{"compound": "CdZnZr4C2", "space_group": "P-6m2", "method": "PBEsol", "formation energy per atom [eV/atom]": -0.57}
{"compound": "CuAgNiCo", "space_group": "Pmm2", "method": "PBEsol", "formation energy per atom [eV/atom]": 0.28}
{"compound": "SnAl4Sb2Se", "space_group": "I-42m", "method": "HSE06", "formation energy per atom [eV/atom]": -0.29}
{"compound": "In2Pb", "space_group": "Fm-3m", "method": "r2SCAN", "formation energy per atom [eV/atom]": 0.09}
{"compound": "CuLi2PS4", "space_group": "Pc", "method": "PBEsol", "formation energy per atom [eV/atom]": -0.75}
{"compound": "ZnSb2O6", "space_group": "P-31m", "method": "N12", "formation energy per atom [eV/atom]": -1.43}
{"compound": "Cd2Ag2La", "space_group": "I4/mmm", "method": "PBEsol", "formation energy per atom [eV/atom]": -0.16}
{"compound": "Sn4AgAu2", "space_group": "R-3m", "method": "r²SCAN+SOC", "formation energy per atom [eV/atom]": -0.05}